Q: What does ωB97M-V/SMD//B3LYP-D4 give for the aqueous cleavage of the Si-O bond of Si(OSi(OH)3)2F-OSi(OH)3 (a cluster model of SiO2) by water (helped by H3PO4) (3 further explicit waters, etchant at 1 mol/L, associative path) (remark: this method missed its lab check)?
A: The overall free-energy barrier ΔG‡ (25 °C, largest climb from the reactants or any earlier minimum) is 66.7 kJ mol⁻¹, the log₁₀(k_TST/s⁻¹) per bond (25 °C, [etchant] = 1 M) is 1.1 and the log_10 of the per-bond second-order Eyring rate constant (M⁻¹ s⁻¹) at 25 °C in the dilute limit is 1.1.

Task: estimate the ωB97M-V/C-PCM//B3LYP-D4 result for HF-mediated Si–N bond cleavage in the Si(NH2)2F-NHSiH3 cluster model of SiN_x in water (no further explicit waters, etchant at 1 mol/L, associative path) (remark: this method missed its lab check; probably overstates the barrier, as another protonated group would leave first; ωB97M-V's Si-N barriers are far below those from measured etch rates).
Answer: activation free energy at 25 °C (largest rise from the reactants or any earlier minimum, on or off the pathway) 126.4 kJ mol⁻¹ and log₁₀(k_TST/s⁻¹) per bond (25 °C, [etchant] = 1 M) -9.4

Q: What does r²SCAN-D4/SMD//B3LYP-D4 give for the aqueous oxidation of the Ge-Ge bond of Ge(GeH3)(SiH3)(OH)-GeH3 (a cluster model of SiGe) by H2O2 (3 further explicit waters, etchant at 1 mol/L, an alternative to the lowest path found, one-step oxidation) (remark: this method missed its lab check; ωB97M-V's barriers for Ge and SiGe are far above those from measured etch rates)?
A: The overall free-energy barrier ΔG‡ (25 °C, largest climb from the reactants or any earlier minimum) is 91.5 kJ mol⁻¹.

Q: What does ωB97M-V/C-PCM//B3LYP-D4 give for bond-breaking attack by aqueous H2O2, whose O–O bond stays intact, on the Zr–O bond of the Zr-silicate model cluster Zr(OH)3–OSi(OH)3 (with 3 extra explicit water molecules and 1 M etchant, route where the new group first attaches to the metal) (remark: this method missed its lab check; the metal has fewer neighbors than in many solids, so may react far more easily than its film; the metal may hold too few waters; ωB97M-V's barriers on metals are below measured ones; forms with a further bridge, which can be much lower, were left out)?
A: The overall free-energy barrier ΔG‡ (25 °C, largest climb from the reactants or any earlier minimum) is 57.6 kJ mol⁻¹ and the log₁₀(k_TST/s⁻¹) per bond (25 °C, [etchant] = 1 M) is 2.7.